First-principles data

RuNiSi2 [P21, No. 4], uniaxial [010] strain of +1% by r2SCAN → strain energy per atom 0.766 meV atom⁻¹, uniaxial stress (tension positive) 2.140 GPa